compound; theory; remark; result
isolated Sb adatom on Ag(111); PBEsol; the same calculation in r2SCAN+rVV10 missed its lab check on barriers; Ed (hopping, easiest direction) 0.074 eV
individual H atom on a suspended, defect-free single-layer h-BN membrane; r²SCAN+rVV10; "r2SCAN+rVV10 missed the one such barrier measured; bonds of the sheet break open; the atom probably desorbs more easily than it passes"; barrier height for translocation through the sheet starting from where it lands 2.98 eV